crystal; symmetry; system; functional; remark; result
monoclinic hafnium(IV) oxide; -; V_Hf defect, μ_tot(q = -1) = 1 μB, μ_tot(q = -2) = 0 μB, q = -1 in a metastable atomic configuration; HISS; "one charge is never the lowest (negative U); the host also self-traps holes; such values missed their lab check"; PL FWHM (0 K, hole capture, initial charge -2) 0.58 eV
elemental silicon; -; vanadium at an interstitial site, μ_tot(q = +1) = 4 μB, μ_tot(q = 0) = 5 μB; HISS; "the spin is unsure; this level is far from its measurements; such values missed their lab check"; PL FWHM (0 K, hole capture, initial charge 0) 0.08 eV
beta-trisilicon tetranitride; -; P_N defect, on N bonded to 3 Si at 1.74 Å on average, magnetization 1 μB per cell at charge -1 and 0 μB per cell at charge -2, not the lowest-energy form at charge -2; DD-r²SCAN; "one charge is never the lowest (negative U); such values missed their lab check"; PL FWHM (0 K, hole capture, initial charge -2) 0.79 eV
wurtzite GaN; P63mc; interstitial Ni, net spin 2 μB at charge +2 and 1 μB at charge +1; HSE; such values missed their lab check; emission FWHM at 0 K for electron capture in charge state +2 0.35 eV
4H-carborundum; -; N_i defect, μ_tot(q = +2) = 1 μB, μ_tot(q = +1) = 0 μB; HISS; such values missed their lab check; emission FWHM at 0 K for electron capture in charge state +2 0.54 eV